First-principles data

- B<sub>2</sub>BaRh<sub>2</sub> (space group I4/mmm, tetragonal), B vacancy hopping, path: the easiest that leads in all three directions: r2SCAN on a learned potential's paths 3D migration barrier 4.49 eV
- Cl<sub>11</sub>Hg<sub>5</sub>Tl (space group C2/m, monoclinic), diffusion of interstitial Tl, ion charge: 1, path: the easiest that leads in all three directions: r2SCAN+rVV10 on a learned potential's paths 3D migration barrier 1.12 eV
- Ag2CdGeS4 (space group Pmn21), Ag migration by the vacancy mechanism, charge: 1, path: the easiest that leads in all three directions: r2SCAN on a learned potential's paths 3D migration barrier 1.19 eV
- Al<sub>2</sub>Ge<sub>2</sub>O<sub>7</sub> (space group C2/c, monoclinic), Al vacancy hopping, ion charge: 3, path: the easiest that leads in all three directions: r2SCAN on a learned potential's paths 3D migration barrier 1.94 eV
- AgGaSe<sub>3</sub>Zn (space group Cm, monoclinic), diffusion of interstitial Ag, ion charge: 1, path: the easiest that leads in all three directions: r2SCAN+rVV10 on a learned potential's paths 3D migration barrier 0.72 eV
- Ba<sub>2</sub>F<sub>4</sub>O<sub>3</sub>W (space group Cc, monoclinic), Ba vacancy hopping, ion charge: 2, path: the easiest that leads in all three directions: r2SCAN on a learned potential's paths 3D migration barrier 1.52 eV
- O<sub>4</sub>SnZn<sub>2</sub> (space group P4<sub>1</sub>22, tetragonal), Zn vacancy hopping, ion charge: 2, path: the easiest that leads in all three directions: r2SCAN on a learned potential's paths 3D migration barrier 1.79 eV
- β-B<sub>2</sub>Mo, B vacancy hopping, path: the easiest that leads in all three directions: r2SCAN on a learned potential's paths 3D migration barrier 6.54 eV